First-principles data

When Ba$_2$LiAg$_3$In$_3$Ge [P$\bar{4}$m2] is calculated with r2SCAN (remark: doubtful: the cell and its end members may not have kept one structure), the alloy formation enthalpy from the P$\bar{4}$m2 parent compounds Ba$_2$LiAg$_3$In$_4$ and Ba$_2$LiAg$_3$Ge$_4$ is 30.35 meV/atom.